r2SCAN+rVV10 predicts that MgZnSe2 (magnesium zinc selenide) in Pmn21 has a mean Mg on-site force constant of 105 N/m, a mean Zn on-site force constant of 95 N/m and a mean Se on-site force constant of 126 N/m.